First-principles data

Q: What does DFT-r2SCAN give for a Ta-on-Zr substitution in ZrNbCu2Si4 in P4mm (1-in-4 replacement)?
A: The density of states within about 0.4 eV of the Fermi energy is 0.196 states/eV per atom.